DFT results

Task: estimate the GGA-PBEsol result for monoclinic MgCd2ZnCo2O6 (#8) (remark: doubtful: it includes the strain energy of another functional's geometry).
Answer: energy of mixing ΔE_mix (reference states: MgCd2Zn3O6 and MgCd2Co3O6, both in space group Cm) 10.01 meV/atom